DFT results

According to HSE06 on r2SCAN geometries, a hydroxyl's O at interstitial H (charge +1) in a-InGaZnO4 (remark: such values missed their lab check; a learned potential made the glass; some sites aren't minima in HSE06; some sites include a lasting rearrangement of the glass) has a size of the quadrupole coupling C_Q of ¹⁷O (mean over the 11 sites where it's bonded to 1 In and 2 Zn) of 5.11 MHz.